First-principles data

formula & space group & case & method & remark & result \\
\hline
polar Pca2₁ phase of ZrO2 with 3.12 cat.% Ca and compensating vacancies on 1.56% of O sites & - & epitaxially strained to the (111) plane of the polar phase at -2% biaxial strain, in its own lowest-energy orientation, single Zr31CaO63 SQS & r2SCAN & not checked against measurements & computed band gap Eg (counting any defect levels) 4.0 eV \\
Ag in place of one Co atom 1.9 Å below the ferromagnetic Co(0001) surface & - & - & RPBE on rescaled rev-vdW-DF2 geometries & the same calculation in rev-vdW-DF2 missed its lab check on pure metals & formation energy of substitutional Ag on the Co site, referenced to solid Ag and ferromagnetic solid Co 1.73 eV; segregation energy ΔE_seg referenced to a like site 4.0 Å beneath the surface (negative values favour this site) 0.14 eV \\
bare α-Al2O3(0001) & - & C atom (bonded to H and 2 C; one of 4 alike) of intact adsorbed benzotriazole, coverage 0.73 per nm² & r²SCAN ΔSCF on r²SCAN+rVV10 geometries & not checked against measurements & initial-state part of the C 1s shift (relative to C bonded to H and 2 C in gaseous benzotriazole, 1.38 and 1.41 Å from its heavy neighbours) 0.32 eV \\
InGaZnO4 (amorphous) & - & In atom (bonded to 5 O at 2.06 to 2.17 Å), undefected host, quenched structure no. 4 & r2SCAN & such values missed their lab check, which had only other elements; a learned potential made the glass & ¹¹⁵In C_Q -126 MHz; quadrupolar asymmetry 0.35 \\
gaseous AlMe(iPr) & - & name: isopropyl(methyl)aluminium & binary-encounter-Bethe (BEB) theory on Hartree-Fock orbitals with an ωB97M-V threshold & not checked against measurements & electron-impact total ionization cross section (TICS) at 8 eV 0.359 Å²; electron-impact total ionization cross section (TICS) at 10 eV 0.890 Å²; electron-impact total ionization cross section (TICS) at 12 eV 1.56 Å²; electron-impact total ionization cross section (TICS) at 15 eV 3.03 Å²; electron-impact total ionization cross section (TICS) at 20 eV 6.49 Å²; electron-impact total ionization cross section (TICS) at 30 eV 11.1 Å² \\
HfSi2 & Cmcm, orthorhombic & silicon self-interstitial (Si_i) & RPBE & not checked against measurements & effective formation energy at 300 °C and exact stoichiometry 3.30 eV \\
NiSi & Pnma, orthorhombic & titanium-on-nickel substitution (Ti_Ni) & r2SCAN & - & partial charge on titanium from Bader analysis 1.26 e; Ti site moment, m(Ti) 0.0 μ_B; V_rel 8.9 Å^3; shortest Ti-Si interatomic distance 2.41 angstrom; shortest Ti-Ni interatomic distance 2.56 angstrom \\
loss of Cl⁻ from ScOCl on gas-phase electron attachment to leave neutral ScO & - & - & r²SCAN-D4//ωB97X-D3(BJ) & not checked against measurements & thermochemical threshold at 0 K 1.27 eV \\
a free-standing (101) film of 5 cation layers cut from tetragonal (P42/nmc) ZrO2 & - & indexed on a 3.6 × 3.6 × 5.2 Å cell, with 1 HCl taken up on each face per 45 Å² cell & PBEsol on r²SCAN+rVV10 geometries & not checked against measurements; sensitive to the arrangement of H & magnitude of the vacuum-level offset between the two faces 0.01 eV \\
lanthanum- and fluorine-doped tetragonal Hf0.5Zr0.5O2 (space group P42/nmc) with La on 6.25% of the cation sites and F on 3.12% of the anion sites & - & cell and ions relaxed to zero stress, single Hf15Zr15La2O62F2 SQS cell & LDA & the same calculation in r2SCAN+rVV10 missed its lab check & εr^S (static, mean) 41.3; smallest principal value of εr^S (static) 22.9; intermediate principal value of the clamped static dielectric tensor 45.1; ε_max^S (static, largest principal value) 56.0 \\
P21/c-phase HfO2 with an uncompensated oxygen-vacancy concentration of 1.56% of oxygen sites & - & epitaxially matched to polar-phase (001) at -2% in-plane biaxial strain, oriented to minimize its own energy, Hf32O63 cell & HSE06 on r²SCAN+rVV10 geometries & not checked against measurements & ΔE relative to the polar Pca2_1 film -50.7 meV per formula unit \\
amorphous In-Zn oxide (In:Zn = 1:3) & - & Zn atom (bonded to 4 O; 2.56 Å from the defect) at interstitial H (charge -1; as a hydroxyl; nearest metals Zn at 2.4 Å, In at 2.5 Å, Zn at 2.6 Å, In at 2.6 Å and Zn at 2.8 Å) & HSE06 on r²SCAN geometries & such values missed their lab check; a learned potential made the glass; metals trap two of the electrons, and in HSE06 such forms are almost never as stable as charge +1; includes a lasting rearrangement of the glass & ⁶⁷Zn NQCC (C_Q) 15.1 MHz \\
gaseous InMeEt⁺ & - & singlet, cation of: ethyl(methyl)indium & ωB97X-D3(BJ) & - & Hirshfeld charge on In 0.94 e; Hirshfeld charge on the CH₃ ligand 0.01 e; Hirshfeld fragment charge of C2H5 0.06 e \\
loss of one F atom from adsorbed MoF2 to the Mo(110) surface, leaving MoF* and F*, at an oxygen precoverage of 6.2 atoms per nm² & - & cell cross-section 1.12 nm^2 & RPBE//rev-vdW-DF2 & this method puts whole depositions too far uphill; the layer rearranges into a higher form than its reference, and a lower one may exist & energy of reaction with all species adsorbed separately 0.06 eV \\
surface reaction cyclo[CH2CH2CH2CH2CH2CH2](ads) → cyclo[CH2CH2CH2CH2CH2CH](ads) + H(ads) on Rh(111) & - & - & harmonic transition-state theory on r²SCAN+rVV10//rev-vdW-DF2 & the same calculation in rev-vdW-DF2 missed its lab check on barriers; the slab's lower magnetic state isn't used & log10 of the rate constant of the forward reaction in s⁻¹ at 200 °C 7.3; log10 of the rate constant of the forward reaction in s⁻¹ at 300 °C 8.3; log10 of the rate constant of the forward reaction in s⁻¹ at 400 °C 9.0; log10 of the site-normalized backward rate constant in s⁻¹ at unit coverages, 300 °C 7.2; log10 of the probability of reaction per surface impingement from the gas at 300 °C 0.0 \\
amorphous indium-gallium oxide (2:1 In:Ga) & - & O atom (bonded to 3 In; 3.61 Å from the defect) at an O vacancy holding one H (charge +1; as H on metal; the missing O was bonded to 1 In and 2 Ga; nearest metals Ga at 2.1 Å, Ga at 2.5 Å, In at 3.1 Å, Ga at 3.2 Å and Ga at 3.6 Å) & r2SCAN & not checked against measurements; a learned potential made the glass; without the cell's charged background, about 0.2 eV higher per unit of positive charge; with the core hole its sign may differ & initial-state O 1s core-level binding energy shift relative to the O average in the defect-free film -0.45 eV; initial-state oxygen 1s core-electron binding energy minus that of the same atom without the defect -0.03 eV \\